Computed values

amorphous SiO2 with 4.1 OH per nm², carrying the product of O-H* + Ru(C6H6)(chd) → O-Ru(C6H6)(chd·H)*, H2 adsorbed, 1.45 nm² periodic slab model
functional: r2SCAN+rVV10
remark: not checked against measurements; one patch of a glass that a learned potential made; the precursor's own reaction is doubtful; the reference surface relaxed to a lower form; the slab has a lower form
molecular adsorption energy (negative if bound): -0.09 eV

Ru(0001) (clean surface), FC6H4NH2 adsorbed, 1.01 nm² periodic slab model
functional: rev-vdW-DF2//r2SCAN+rVV10
remark: this method missed its lab check on desorption
molecular adsorption energy (negative if bound): -2.90 eV

a-Si3N4 with 4.3 NH2/nm² and 4.3 NH/nm², WF6 adsorbed on a full inhibitor layer of acetic acid (bound by AcOH + NH2* → C2H3O2* + NH3; 4.3 per nm²), less one molecule per cell,, 1.16 nm² periodic slab model
functional: HSE06-D3(BJ)//r2SCAN+rVV10
remark: not checked against measurements; one patch of a glass that a learned potential made; the slab has a lower form
molecular adsorption energy (negative if bound): -0.70 eV

clean TiN(100), trimethylindium adsorbed, 1.16 nm² periodic slab model
functional: rev-vdW-DF2//r2SCAN+rVV10
remark: not checked against measurements
molecular adsorption energy (negative if bound): -1.13 eV

bare W(110), tetrakis(dimethylamido)molybdenum adsorbed on a full inhibitor layer of (dimethylamino)trimethylsilane (bound by SiMe3(NMe2) → SiC5H14N* + ½ H2; 2.0 per nm²), less one molecule per cell,, 1.48 nm² cell
functional: r2SCAN+rVV10
remark: not checked against measurements
molecular adsorption energy (negative if bound): -3.04 eV

amorphous Al2O3 with 7.2 OH per nm², GaCl3 adsorbed, 1.11 nm² cell
functional: ωB97M-V//r2SCAN+rVV10
remark: not checked against measurements; includes a surface proton's move; one patch of a glass that a learned potential made; the slab has a lower form
molecular adsorption energy (negative if bound): -2.28 eV

bare Cu(111), (cyclopentadienyl)tris(dimethylamido)hafnium adsorbed on a full inhibitor layer of hexafluoroacetylacetone (enol) (bound by Hhfac → C5HO2F6* + ½ H2; 2.7 per nm²), 1.48 nm² cell
functional: optB88-vdW//r2SCAN+rVV10
remark: not checked against measurements
molecular adsorption energy (negative if bound): -0.85 eV